DFT results

At the GGA-PBE level, a (11-20)-oriented surface of RbLaO2 in R-3m (film thickness 5.6 Å) shows a surface energy γ of 0.83 J/m². At the GGA-PBE level, the (110) surface of PbGe in F-43m (4.6 Å film) shows a surface energy γ of 0.41 J/m². According to DFT-LDA, a (100)-oriented surface of ZrTiSi2 in Pmn21 (film thickness 7.5 Å) (remark: doubtful: it includes the strain energy of another functional's geometry) has a surface energy γ of 2.16 J/m². At the DFT-LDA level, a (11-20)-oriented surface of 2H-silver cobalt oxide in P63/mmc (film thickness 4.3 Å) (remark: doubtful: it includes the strain energy of another functional's geometry) shows a surface energy γ of 1.92 J/m². According to GGA-PBE, a (010)-oriented surface of TiNbSi4 in Amm2 (film thickness 5.3 Å) has a surface energy γ of 1.93 J/m². According to GGA-PBE, a (110)-oriented surface of LuReNiAl in F-43m (film thickness 6.7 Å) has a surface energy γ of 1.49 J/m². According to RPBE, the (100) surface of Cd4HgTe5 in I-4 (20.5 Å film) (remark: doubtful: it includes the strain energy of another functional's geometry) has a surface energy γ of 0.38 J/m². At the GGA-PBE level, the (010) surface of AlB2N3 in Cm (7.9 Å film) shows a surface energy γ of 1.29 J/m². At the GGA-PBE level, a (010)-oriented surface of AlGaPAs in Pmc21 (film thickness 6.8 Å) (remark: doubtful: it includes the strain energy of another functional's geometry) shows a surface energy γ of 0.53 J/m². According to DFT-LDA, a (0001)-oriented surface of hexagonal gadolinium(III) chloride (film thickness 8.1 Å) (remark: doubtful: it includes the strain energy of another functional's geometry) has a surface energy γ of 0.55 J/m². According to BLYP, a (110)-oriented surface of B2 PdIn (film thickness 13.8 Å) (remark: doubtful: it includes the strain energy of another functional's geometry) has a surface energy γ of 0.20 J/m². According to PET-OMAD-S (machine-learned potential), a (100)-oriented surface of orthorhombic platinum silicide in Pnma (film thickness 11.1 Å) has a surface energy γ of 1.64 J/m².